DFT results

| Formula | Symmetry | Method | Result |
|---|---|---|---|
| Sc5AgSe6S2 | R3m | HSE06 | density 4.219 g/cm³; mean nearest-neighbour distance 2.560 Å; cell length a 7.827 Å; unit-cell edge length c 19.37 Å; average distance between S and its 4 nearest neighbours 2.580 Å; average distance between Se and its 4 nearest neighbours 2.686 Å |
| Pd2Hf3Si4 | C2/m | r2SCAN | density 9.805 g/cm³; mean nearest-neighbour distance 2.478 Å; cell length a 10.05 Å; unit-cell parameter b 3.972 Å; unit-cell edge length c 7.823 Å; angle between the a and c axes of the conventional cell 111.0 ° |
| Sr2CuSO2 | Immm | r2SCAN | density 4.659 g/cm³; mean nearest-neighbour distance 2.191 Å; cell length a 3.775 Å; unit-cell parameter b 4.344 Å; unit-cell edge length c 13.16 Å; average distance between each O atom and its closest neighbour 2.042 Å |
| TaW4Al6 | Amm2 | r2SCAN | density 10.61 g/cm³; mean nearest-neighbour distance 2.602 Å; cell length a 2.715 Å; unit-cell parameter b 4.418 Å; unit-cell edge length c 28.14 Å; average distance between Ta and its 13 nearest neighbours 2.868 Å |